compound	symmetry	functional	energy of mixing from ZnCN2 and ZnCP2 in the I-42d structure [meV/atom]
Zn2C2P3N	Cc	HSE06	15.32